PBE+D3(BJ) run on rhombohedral SbBiSe₂Te in R3m, rhombohedral finished: lowest zone-center optical phonon frequency (negative if imaginary) = 46.22 1/cm
EAM (force field) run on Fe3PdNi2 in C2/m finished: lowest zone-center optical phonon frequency (negative if imaginary) = 86.32 1/cm
PET-OMAD-S+D3(BJ) (machine-learned potential) run on trigonal GeSSe in P3m1, trigonal finished: lowest zone-center optical phonon frequency (negative if imaginary) = 164.2 1/cm
rigid-ion Morse (force field) run on SrSc2ZrO6 in Pmc21 finished: lowest zone-center optical phonon frequency (negative if imaginary) = 96.69 1/cm
DFT-PBEsol run on hexagonal NbKS₂ in P6₃/mmc, hexagonal finished: lowest zone-center optical phonon frequency (negative if imaginary) = 52.85 1/cm
rigid-ion Morse (force field) run on cubic Ti₂CaBaO₆ in Fm-3m, cubic finished: lowest zone-center optical phonon frequency (negative if imaginary) = 45.29 1/cm
DFT-PBEsol run on monoclinic TiSiN₂O in Cc, monoclinic, -0.5% [001] uniaxial strain finished: lowest zone-center optical phonon frequency (negative if imaginary) = 145.5 1/cm
PET-MAD-S 1.6+D3(BJ) (machine-learned potential) run on hexagonal Al₂SeS in P-6m2, hexagonal finished: lowest zone-center optical phonon frequency (negative if imaginary) = 23.75 1/cm
PBE+D3(BJ) run on rhombohedral MoSTe in R3m, rhombohedral, biaxial ε_∥ = +2.4%, (0001) plane finished: lowest zone-center optical phonon frequency (negative if imaginary) = 160.4 1/cm
MACE-MPA-0 (machine-learned potential) run on KScTi2O6 in Fm-3m finished: lowest zone-center optical phonon frequency (negative if imaginary) = -320.2 1/cm
DFT-PBEsol run on orthorhombic yttrium orthoniobate in Cmmm, orthorhombic finished: lowest zone-center optical phonon frequency (negative if imaginary) = -179.7 1/cm, mean clamped-ion dielectric constant = 5.331, long-wavelength index of refraction (isotropic average) = 2.309
DFT-PBEsol run on orthorhombic ZnAuSc in Cmcm, orthorhombic finished: lowest zone-center optical phonon frequency (negative if imaginary) = 64.04 1/cm
PET-OMat-S (machine-learned potential) run on tetragonal Bi₄AgNd₂Li in P-4m2, tetragonal finished: lowest zone-center optical phonon frequency (negative if imaginary) = 39.30 1/cm
DFT-PBEsol run on trigonal GaScN₂ in P3m1, trigonal finished: lowest zone-center optical phonon frequency (negative if imaginary) = 144.8 1/cm, mean clamped-ion dielectric constant = 6.610
r2SCAN+rVV10 run on orthorhombic boron nitride in Fmm2, orthorhombic, -3% strain along [010], no Poisson relaxation finished: lowest zone-center optical phonon frequency (negative if imaginary) = 759.1 1/cm
DFT-PBEsol run on tetragonal nickel monoselenide in P4₂/mmc, tetragonal finished: lowest zone-center optical phonon frequency (negative if imaginary) = 120.6 1/cm